1. ullmannite-type BiIrTe: r2SCAN, averaged at 300 K avg. mh* 0.30 m_0
2. RbSnCl2F (space group No. 63): HSE06 theoretical direct band gap 4.84 eV
3. NiSi4 (space group No. 166): r²SCAN formation energy per atom -0.18 eV per atom
4. C54 niobium disilicide (space group No. 70): GGA-PBEsol total magnetic moment per atom 0.00 μ_B/atom